DFT results

According to r2SCAN+rVV10, a full inhibitor layer of butyl(dimethylamino)dimethylsilane (bound by SiMe2(nBu)(NMe2) → SiC8H20N* + ½ H2) on Ru (0001), bare (lateral cell area 1.57 nm², 1.9 molecules per square nanometre) has a mean length of the C-Ru bonds to the surface of 2.29 Å, a mean length of the N-Ru bonds to the surface of 2.35 Å, a mean Bader charge of a molecule's largest adsorbed fragment of -0.38 e and a change in the cell's dipole moment from the uninhibited surface (positive if its positive end points outward) of 1.79 e Å.